SnAgBaNaSe4 (I-4); PET-MAD-S 1.6 (machine-learned potential); volume per atom 29.2 Å^3/atom
Cu2CaO4 (Pmna), Hg atom occupying a Cu lattice site, 1 in every 8 substituted; DFT-PBEsol; total magnetization of the cell 1 μB; maximum local spin moment 0.172 μB
Ta2AuAl (P4/mmm), (110) surface, 6.0 Å film; DFT (LDA) (remark: doubtful: it includes the strain energy of another functional's geometry); surface formation energy 2.55 J/m^2
ordered Cd0.5Mg0.25Zn0.25S0.25Te0.75 (Cm); DFT-PBEsol; hole conductivity effective mass (directional harmonic mean) 0.244 m_e; mixing enthalpy with respect to P3m1 Cd2Zn2STe3 and P3m1 Cd2Mg2STe3 2.280 meV/atom
Mg3Pd4Al2 (P-3m1); DFT-HSE06 (remark: doubtful: it includes the strain energy of another functional's geometry); formation enthalpy -0.86 eV/atom
InCuSiTe4 (I-4), Zn atom occupying an In lattice site, 1 in every 5 substituted; SCAN+rVV10; calculated max. energy gap near E_F 1.248 eV; calculated energy separation between the highest filled and lowest empty states 0.000 eV
Cu4Pd5W (P4/mmm), neutral W vacancy, 40 atoms/cell; r2SCAN+SOC; electronic density of states near the Fermi level (within about 0.4 eV) 0.680 states/eV per atom
fischesserite (AuAg3Se2), Hg atom occupying an Au lattice site, 1 in every 4 substituted; optB86b-vdW (remark: doubtful: it includes the strain energy of another functional's geometry); substitution energy 0.42 eV
NaSi3Ge3 (Cmc21); DFT-r2SCAN (remark: doubtful: the cell and its end members may not have kept one structure); mixing enthalpy with respect to Cmcm NaSi6 and Cmcm NaGe6 21.31 meV/atom
BiCu4Au8 (C2/m), neutral Bi-on-Au antisite defect (site 2 of 4), 26-atom host supercell, chemical potentials taken from the elemental phases; vdW-DF-C09 (remark: doubtful: it includes the strain energy of another functional's geometry); defect formation energy 0.28 eV
Cu2Pd5NiPt4 (I4/mmm); EAM (force field); VRH shear modulus G 60.82 GPa; E_VRH 165.5 GPa; frequency of the highest optical mode at Γ in the computed cell 224.0 1/cm; mixing enthalpy with respect to P4/mmm Pt2Pd3Cu and P4/mmm Pt2Ni3Cu -7.611 meV/atom; Poisson's ratio (Voigt–Reuss–Hill average) 0.360; longitudinal sound velocity v_l (polycrystalline) 4.335 km s⁻¹
MgCd2Sn2Se5 (R3m); DFT-HSE06 (remark: doubtful: it includes the strain energy of another functional's geometry); formation enthalpy -0.66 eV/atom
RhLiRb2H6 (P-3m1), (11-20) face, d_slab = 11.8 Å; DFT-PBEsol; surface formation energy 0.32 J/m^2
Pd12Mo (Im-3); DFT-r2SCAN; volume per atom 15.5 Å^3/atom
Al3Ni2Ru (P4/mmm), (101) face, d_slab = 11.2 Å; DFT-r2SCAN; average nearest-neighbor distance ⟨d_NN⟩ 2.453 Å; film thickness (nucleus to nucleus) 9.956 Å; shortest interatomic distance 2.375 Å
SrO2 (Cmcm), (100) face, d_slab = 7.7 Å; DFT-PBEsol; calculated bandgap energy 2.47 eV
AuPd6Sb2 (C2/m), (010) face, d_slab = 4.1 Å; DFT-PBEsol; surface formation energy 1.28 J/m^2
SnIrSe4 (C2/m); r2SCAN+D3(BJ)-ATM; electronic density of states near the Fermi level (within about 0.2 eV) 0.633 states/eV per atom
CuAgCaSi2, thin (100)-oriented layer, approximately 8 Å thick, with Pd on the outermost Ag sites; HISS; electronic density of states near the Fermi level (within about 0.2 eV) 0.407 states/eV per atom
Sn2CN2O (Pccn), P atom occupying a N lattice site, 1 in every 16 substituted; DD-RSH-CAM; calculated max. energy gap near E_F 2.165 eV; calculated energy separation between the highest filled and lowest empty states 2.165 eV
ordered Rb2KAs0.25P0.75 (Imm2); MACE-MPA-0 (machine-learned potential); volume per atom 39.8 Å^3/atom
Pt2NbMg (P4/mmm), neutral Nb-on-Mg antisite defect, 32 atoms/cell; DFT-r2SCAN; electronic density of states near the Fermi level (within about 0.4 eV) 0.519 states/eV per atom
CdGeP2 chalcopyrite, Br atom occupying a P lattice site, 1 in every 16 substituted; DFT-HSE06; substitution energy 0.96 eV
Y3GaSe4S2 (P1); DFT-r2SCAN; mixing enthalpy with respect to Cmc21 Y3GaS6 and Cmc21 Y3GaSe6 6.099 meV/atom
Al3Co4Ta (I4/mmm), Ga atom occupying an Al lattice site (site 2 of 2), 1 in every 12 substituted; DFT-HSE06 (remark: doubtful: it includes the strain energy of another functional's geometry); substitution energy 0.59 eV
La8Ge3AsTe4 (R-3m), neutral Ge vacancy, 32-atom host supercell, chemical potentials taken from the elemental phases; DFT-PBEsol; defect formation energy 2.50 eV
HgCsBrI2 (P21/m); DFT-r2SCAN; shortest interatomic distance 2.606 Å
Ga2Sc2La (I4/mmm), (100) face, d_slab = 6.6 Å; DFT-HSE06; WF 3.18 eV
Ga6P4AsSb (Pm), neutral P-on-Ga antisite defect (site 1 of 6), 24-atom host supercell, chemical potentials taken from the elemental phases; MACE-MPA-0 (machine-learned potential); defect formation energy 2.16 eV
Ni2Pd3Fe3Mn2 (P4mm), (110) face, d_slab = 5.7 Å; DFT-HSE06 (remark: not the ground state); electronic density of states near the Fermi level (within about 0.2 eV) 0.248 states/eV per atom; maximum local spin moment 4.547 μB
ordered InAs0.4Sb0.6 (Cm), Sn atom occupying a Sb lattice site (site 2 of 3), 1 in every 9 substituted; PBEsol+D3(BJ) (remark: doubtful: it includes the strain energy of another functional's geometry); substitution energy 0.54 eV
NiFe2Mn (I4/mmm), (100) face, d_slab = 6.9 Å; DFT-HSE06; magnetization M 2.66 μ_B/atom